DFT results

LiCa2BiO (space group #123) by hybrid DFT (HSE06) → calculated lowest direct band-gap energy E_dir 0.961 eV
anti-Ruddlesden-Popper Na4OI2 by hybrid DFT (HSE06) → calculated lowest direct band-gap energy E_dir 3.678 eV
Ca2In2S5 (space group #164) by HSE06+D3 → calculated lowest direct band-gap energy E_dir 1.713 eV
MoSiGe (space group #153), biaxial ε_∥ = -0.75%, (0001) plane by TASK → calculated lowest direct band-gap energy E_dir 0.674 eV